DFT results

compound & symmetry & system & method & result \\
\hline
Sb7P & R3m & - & r2SCAN+D4 & ΔE$_{f}$ 0.1 eV per atom \\
SrThSbS & P4/nmm & - & r2SCAN+rVV10 & volume per atom 30 Å³ per atom \\
rhombohedral YTh$_{3}$C$_{4}$ & No. 166 & - & r2SCAN & shear modulus 58 GPa; modulus of elasticity 152 GPa \\
rhombohedral La$_{13}$Ir$_{3}$O$_{24}$ & No. 148 & - & HSE06 & net magnetic moment μ 0.0 μB per atom \\
monoclinic WMoO$_{6}$ & No. 14 & - & r2SCAN+U & shear modulus 46 GPa; modulus of elasticity 100 GPa \\
orthorhombic FK$_2$RbSe & Pna2$_1$, no. 33 & - & r2SCAN & volume per atom 28 Å³ per atom \\
Rh4Pd2Pt & R-3m & (0001) surface & r2SCAN & surface energy σ 1.4 J/m² \\
monoclinic Th$_{3}$TeO$_{8}$ & No. 8 & (001) slab & r2SCAN+rVV10 & surface energy σ 0.8 J/m² \\
Ba7CaCu4Ir4O24 & P2 & - & r2SCAN+U & maximum on-site magnetic moment 1.10 Bohr magnetons; magnetisation μ$_{0M}$ 0.00 T; energetic preference for ferromagnetism over the lowest-lying alternative ordering -25 meV per magnetic atom \\
trigonal Ni$_{3}$InGa$_{3}$ & No. 164 & - & r2SCAN & volume per atom 15 Å³ per atom \\
BaY2O2 & I4/mmm & - & r2SCAN+rVV10 & volume per atom 29 Å³ per atom \\
trigonal Ga$_{2}$AlP$_{3}$ & No. 156 & - & r2SCAN & ΔE$_{f}$ -0.6 eV per atom \\